DFT results

PBEsol run on Al diffusion in fcc Ir (bulk) (remark: the same calculation in r2SCAN missed its lab check) finished: Em of the Al–vacancy complex on Ir sites = 2.60 eV